First-principles data

Compound; Symmetry; System; observed; Theory; Remark; Result
SrAsF; Cmcm; lattice parameters set to BaAsF values; -; HSE12; -; calculated E_g 0.0 eV
Ge3As2Sb; C2/m; +1.5% biaxial strain in the (001) plane; -; optPBE-vdW; -; atomic volume 27 Å³/atom
AlO; Imm2; -3% biaxial strain in the (010) plane, other dimensions held; -; TASK; doubtful; CBM effective mass 0.57 mₑ
γ-TiCu; P4/nmm; -; -; LDA; -; "DOS near E_F (about ±0.2 eV) 0.583 states/eV per atom; mean magnitude of the group velocity on the Fermi surface 4.057 10⁵ m/s"
anatase-type stannic oxide; -; -; SnO2 (rutile, P42/mnm): formation enthalpy = -138.8 kcal/mol; MACE-MPA-0 (machine-learned potential); -; E_f -1.8 eV/atom
Zr2TiWN4; C2/m; -; -; HSE06; -; calculated E_g 0.0 eV
SO3 (sulfuric anhydride); Cmcm; -; -; r2SCANh; -; calculated smallest valence-to-conduction band gap at the same k-point 5.133 eV
Sn4SeS3Te4; Cm; -; -; TM; -; DOS near E_F (about ±0.4 eV) 0.215 states/eV per atom
Zr3TiSe8; Cmmm; +1.5% uniaxial deformation along [010]; -; SOGGA; -; "strain-induced change in total energy 2.363 meV/atom; uniaxial tensile stress (negative in compression) 2.058 GPa"
Ba2MnMoO6; Fm-3m; -; -; MS0; doubtful; net spin moment 0.2 μB/atom
TiWO5; Pmc2_1; -; -; PET-OMAD-S (machine-learned potential); -; bulk elastic modulus 44 GPa
wurtzite ZnS; P63mc; -; band gap = 3.91 eV (2H, 2 K, gap at Gamma); GW (G0W0@PBE); -; calculated E_g 3.4 eV
NaBaP; F-43m; -; -; LDA; -; "Hill shear modulus 12.70 GPa; Hill-averaged Young's modulus 33.84 GPa; second-order elastic constant C11 61.84 GPa; second-order elastic constant C12 19.43 GPa; second-order elastic constant C44 8.90 GPa"
La2Cu3ZnSn4; P-4m2; biaxially strained by +1.5% in the (001) plane; -; r2SCAN; -; "cell parameter a 4.575 Å; lattice constant c 10.60 Å; density ρ 7.547 g/cm3; mean nearest-neighbour (NN) spacing 2.770 Å; shortest Cu–X distance (X in the first shell) 2.533 Å; longest Cu–X distance (X = first-shell neighbor) 2.686 Å"
BaAl2NbO6; I-42m; at 4 GPa; -; r2SCAN; -; atomic volume 10 Å³/atom
C16H8F6O6S2; P-1; at 1.5 GPa; -; HSE06+D3; -; calculated E_g 2.6 eV